DFT results

| Formula | Case | Functional | Remark | Core-level N 1s binding-energy shift (relative to N bonded to H, C and N in gaseous triazole) [eV] |
|---|---|---|---|---|
| amorphous SiO2 with 4.1 OH per nm² | N atom (in a molecule with no bond to the surface; bonded to H, C and N; donating an H bond to O) of intact adsorbed 1,2,4-triazole, coverage 0.69 per nm² | HSE06 ΔSCF on r²SCAN+rVV10 geometries | not checked against measurements; one small patch, and a learned potential made the glass; the surface is metastable, as it has a lower form | -0.23 |